First-principles data

We ran MACE-MPA-0 (machine-learned potential) on Mg5O6Zn in P31m and found that its energy of mixing from ZnO and MgO in the P63mc structure is -5.774 meV/atom.